PBE predicts that a slab cut parallel to the (001) plane of Co (film thickness ~12 Å) has a net moment of 1.72 μB per atom.
RPBE predicts that a sheet of InCr2FeO4Cl4 (remark: not the ground state) has a net moment of 0.89 μB per atom.